With optB88-vdW//rev-vdW-DF2, we obtain for the reaction step from Ir(CO)3* and AlH3Cl* to IrH(CO)3* and AlH2Cl* on the Ir(111) facet (remark: the same calculation in rev-vdW-DF2 missed its lab check; a bond is so stretched that an adsorbate may be little more than its pieces; an earlier saddle may be higher) an activation barrier from the separately adsorbed reactants of 0.37 eV.
With r²SCAN+rVV10//rev-vdW-DF2, we obtain for the reaction Mo(C6H6)2* + O* → Mo(cyclo[CCHCHCHCHCH])(C6H6)* + OH* on Mo(110) precovered with 4.6 O per nm² (1.75 nm² cell) (remark: the same calculation in rev-vdW-DF2 missed its lab check on clean surfaces' barriers) an activation barrier from the separately adsorbed reactants of 1.63 eV.
With r²SCAN+rVV10//rev-vdW-DF2, we obtain for c-[CH(O)CH2CHCHCHCH]* + O* → c-[CCHCH2CH(O)CHCH]* + OH* on Ru(10-15) (remark: the same calculation in rev-vdW-DF2 missed its lab check) an activation barrier from the separately adsorbed reactants of 1.44 eV.
Calculations on the reaction Rh(Cp)* + O* → Rh(cyclo[CCHCHCHCH])* + OH* on Rh(211) with rev-vdW-DF2 (remark: this method missed its lab check) yield an activation barrier from the separately adsorbed reactants of 1.23 eV.